{"formula": "monoclinic HfO2", "case": "N–Si defect pair (NO–SiHf)", "xc": "PBE0", "remark": "N_O–Si_Hf(+4) has rearranged away from the named sites", "(+4/+3) defect level above the top of the valence band [eV]": 1.41}
{"formula": "In(SeO3)(OH)", "sg": "P-1", "case": "Ni at the In position (NiIn), Wyckoff position 2i (0.11, 0.02, 0.19)", "xc": "r2SCAN with HSE06 band edges", "remark": "further charges may be stable", "(+1/0) defect level above the top of the valence band [eV]": 1.07, "(+1/0) defect level below the bottom of the conduction band [eV]": 4.09, "(0/−1) defect level above the top of the valence band [eV]": 1.73, "(0/−1) defect level below the bottom of the conduction band [eV]": 3.44}
{"formula": "ordered Hf0.5Zr0.5O2", "sg": "Pc", "case": "W–vacancy defect pair (WHf–VHf), ordered alloy", "xc": "r²SCAN", "remark": "the host may rearrange around W_Hf–v_Hf(+1); W_Hf–v_Hf can rearrange into a lower defect; a level of W_Hf–v_Hf may be missing", "(+1/−2) defect level above the top of the valence band [eV]": 0.84}
{"formula": "β-Si3N4", "case": "Al–O defect pair (Al_Si–O_i)", "xc": "r²SCAN", "remark": "the host may rearrange around Al_Si–O_i(-3)", "(−1/−3) defect level above the top of the valence band [eV]": 2.27}
{"formula": "CdGeAsP", "sg": "Cc", "case": "O at the As position (OAs)", "xc": "r2SCAN with HSE06 band edges", "remark": "further charges may be stable", "(+1/−1) defect level above the top of the valence band [eV]": 0.58, "(+1/−1) defect level below the bottom of the conduction band [eV]": 0.45}
{"formula": "hafnon (HfSiO4)", "case": "P in an interstitial position (P_i)", "xc": "r2SCAN with HSE06 band edges", "remark": "further charges may be stable", "(−1/−3) defect level above the top of the valence band [eV]": 5.17, "(−1/−3) defect level below the bottom of the conduction band [eV]": 2.08}
{"formula": "MgP4", "sg": "P21/c", "case": "vacancy on the P sublattice (VP), 4e (0.4, 0.61, 0.1)", "xc": "DD-RSH-CAM", "(+1/0) defect level above the top of the valence band [eV]": 0.70, "(+1/0) defect level below the bottom of the conduction band [eV]": 0.54, "(0/−1) defect level above the top of the valence band [eV]": 0.85, "(0/−1) defect level below the bottom of the conduction band [eV]": 0.39}
{"formula": "half-Heusler LiAlGe", "case": "interstitial Ge (Ge_i)", "xc": "HSE06", "remark": "further charges may be stable", "(+2/+1) defect level above the top of the valence band [eV]": 0.37, "(+2/+1) defect level below the bottom of the conduction band [eV]": 0.05, "(+1/0) defect level above the top of the valence band [eV]": 0.40, "(+1/0) defect level below the bottom of the conduction band [eV]": 0.01}
{"formula": "Cu2CdSnSe3S", "sg": "Cm", "case": "Li at the Cd position (LiCd)", "xc": "r2SCAN with HSE06 band edges", "(0/−1) defect level above the top of the valence band [eV]": 0.04, "(0/−1) defect level below the bottom of the conduction band [eV]": 0.70}
{"formula": "YIn3S6", "sg": "P21/m", "case": "vacancy on the Y sublattice (VY)", "xc": "r2SCAN with HSE06 band edges", "remark": "further charges may be stable", "(+1/−1) defect level above the top of the valence band [eV]": 0.89, "(+1/−1) defect level below the bottom of the conduction band [eV]": 1.09, "(−1/−3) defect level above the top of the valence band [eV]": 1.31, "(−1/−3) defect level below the bottom of the conduction band [eV]": 0.66}
{"formula": "YMo2SbO9", "sg": "C2/c", "case": "vacancy on the O sublattice (VO), on the 8f position with (x, y, z) = (0.08, 0.01, 0.9)", "xc": "DD-RSH-CAM", "(+2/+1) defect level above the top of the valence band [eV]": 2.87, "(+2/+1) defect level below the bottom of the conduction band [eV]": 2.59, "(+1/0) defect level above the top of the valence band [eV]": 4.40, "(+1/0) defect level below the bottom of the conduction band [eV]": 1.05, "(0/−1) defect level above the top of the valence band [eV]": 4.56, "(0/−1) defect level below the bottom of the conduction band [eV]": 0.90}
{"formula": "4H-SiC", "sg": "P63mc", "case": "complex formed by Si on the C site and vanadium at the Si position", "xc": "HSE06", "(0/−1) defect level above the top of the valence band [eV]": 2.20, "(0/−1) defect level below the bottom of the conduction band [eV]": 0.94}